* trigonal Sc3AsSe2 (P-3m1): r²SCAN density ρ 4.98 g/cc, energy above the convex hull of competing phases 19 meV atom⁻¹, energy of cohesion 5.11 eV atom⁻¹, total DOS at the Fermi energy 0.51 per eV per atom
* rhombohedral PtTe (R-3m): vdW-DF3-opt2 density ρ 11.63 g/cc, energy above the convex hull of competing phases -6 meV atom⁻¹, total DOS at the Fermi energy 0.48 per eV per atom
* orthorhombic Sr3Ni4As4 (Immm): r²SCAN density ρ 6.21 g/cc, energy above the convex hull of competing phases 42 meV atom⁻¹, energy of cohesion 4.01 eV atom⁻¹, total DOS at the Fermi energy 0.61 per eV per atom
* orthorhombic Ti2TaSn (Cmcm): r²SCAN density ρ 9.17 g/cc, energy above the convex hull of competing phases -7 meV atom⁻¹, energy of cohesion 5.41 eV atom⁻¹, total DOS at the Fermi energy 0.86 per eV per atom
* rhombohedral TiVN2 (R-3m): GGA-PBEsol density ρ 5.95 g/cc, energy above the convex hull of competing phases 99 meV atom⁻¹, total DOS at the Fermi energy 0.54 per eV per atom
* 211 MAX phase V2AlC: r²SCAN density ρ 4.95 g/cc, energy above the convex hull of competing phases -41 meV atom⁻¹, energy of cohesion 5.72 eV atom⁻¹, total DOS at the Fermi energy 0.59 per eV per atom; vs measured: density = 4.8 g/cm³ (211 MAX phase)
* monoclinic Sb3O4F (P2/c): r²SCAN density ρ 5.64 g/cc, energy above the convex hull of competing phases 15 meV atom⁻¹, energy of cohesion 4.06 eV atom⁻¹
* rhombohedral PaSc (R-3m): r²SCAN+rVV10 density ρ 9.55 g/cc, energy of cohesion 5.40 eV atom⁻¹, total DOS at the Fermi energy 1.84 per eV per atom
* monoclinic Cu5Mn7O16 (C2/m): r²SCAN+U density ρ 5.43 g/cc, energy above the convex hull of competing phases 26 meV atom⁻¹, total DOS at the Fermi energy 0.09 per eV per atom
* tetragonal VMo7 (P4/mmm): r²SCAN density ρ 9.78 g/cc, energy above the convex hull of competing phases 1 meV atom⁻¹, energy of cohesion 5.55 eV atom⁻¹, total DOS at the Fermi energy 0.48 per eV per atom
* monoclinic Sr3Zn4Al2 (C2/m): r²SCAN density ρ 4.27 g/cc, energy above the convex hull of competing phases 19 meV atom⁻¹, energy of cohesion 2.31 eV atom⁻¹, total DOS at the Fermi energy 0.51 per eV per atom
* trigonal La9Co2Pb3 (P-3m1): r²SCAN density ρ 7.60 g/cc, energy above the convex hull of competing phases 22 meV atom⁻¹, energy of cohesion 4.26 eV atom⁻¹, total DOS at the Fermi energy 0.79 per eV per atom